formula & space group & case & theory & bulk modulus [GPa] & measured \\
\hline
Na1 Nb1 O3 & R3c, #161 & - & DFT (PBE) & 102 & Na1 Nb1 O3 (Pbcm): bulk modulus 157.5 GPa (298 K) \\
As4 Os1 Ru1 & P2/m, #10 & - & DFT (PBE) & 158 & - \\
L12 Fe3Ge & - & - & DFT (PBE) & 179 & - \\
LaBiGa2O6 & R3 & - & SevenNet-0+D3(BJ) (machine-learned potential) & 140 & - \\
Bi1 Cs2 O4 Sb1 & P1, #1 & - & MACE-MPA-0+D3(BJ) (machine-learned potential) & 24 & - \\
Bi7 Ge1 Zr4 & Pm, #6 & - & PET-MAD-S 1.6 (machine-learned potential) & 76 & - \\
O6 Pb1 Sr2 Zr1 & Fm-3m, #225 & - & MACE-MPA-0 (machine-learned potential) & 138 & - \\
Cd2HgZnS4 & P3m1 & P3m1 order with 30% unlike pairs & Stillinger-Weber (force field) & 73 & - \\